[r2SCAN+rVV10] clean (-111) face of ZrO2 in the monoclinic phase, F atom (bonded to H, and to Zr of the surface; donating an H bond to O) of intact adsorbed HF, 0.75 nm⁻² coverage (remark: at best metastable, as a reacted form is lower): bond distance R(F–H) = 0.99 Å, F–Zr bond length to the surface = 2.45 Å, r(H···O) as hydrogen-bond donor = 1.52 Å, height along the surface normal, measured from the adsorbate-free slab's topmost heavy atom = 1.4 Å